Simulation summary

With r2SCAN, we obtain for Ga at the (11-21)[1-100] symmetric tilt grain boundary in hcp Ru (most stable site, one solute atom per 0.84 nm²) a shortest Ga-Ru distance from the solute of 2.53 Å, a Bader charge of the Ga solute of 0.43 e and a Voronoi volume of the Ga solute of 13.9 Å³.